Computed values

Q: What does HSE give for HfMo₂N₂Ti (Pm) (under +6.75% shear between [001] and [010])?
A: The calculated energy band gap is 0.00 eV.

Q: What does HSE give for Ag₂SiTe₃ (Imm2)?
A: The Hill shear modulus is 14.62 GPa, the Hill-averaged Young's modulus is 39.35 GPa, the Poisson's ratio νH in the Hill approximation is 0.345, the polycrystalline longitudinal elastic wave velocity vl is 3.306 km/s, the transverse sound velocity vt of the polycrystalline aggregate is 1.607 km/s and the Debye temperature ΘD from the average sound velocity is 171.8 K.

Task: estimate the r²SCAN+D3(BJ) result for As₆Ga₂Sb₃Sc (P3m1).
Answer: mass density 4.850 g/cm3, average nearest-neighbor distance 2.574 Å, cell length a 3.986 Å, lattice constant c 24.86 Å and mean distance d_avg of the 4 nearest atoms from the Sc site 2.593 Å

Task: estimate the HSE12s result for BrCs₂F₃Pd (Amm2) (-2.25% (001) biaxial strain, out-of-plane dimension fixed).
Answer: calculated Eg (direct) 3.720 eV

Q: What does optPBE-vdW give for SSeSn₂ (R3m)?
A: The ΔHf is -0.47 eV atom⁻¹.

Task: estimate the PET-MAD-S 1.6 (machine-learned potential) result for Ge₂Mg₂NSb₃ (C2) (remark: without LO-TO splitting).
Answer: highest Γ-point phonon frequency 541 cm-1

Task: estimate the BEEF-vdW result for Ta2Cu2C (R-3m).
Answer: V/N 14.0 Å^3/atom

Q: What does r²SCAN+rVV10 give for TiMo3Se2Te6 (P3m1)?
A: The electronic density of states near the Fermi level (within about 0.4 eV) is 0.236 states/eV per atom.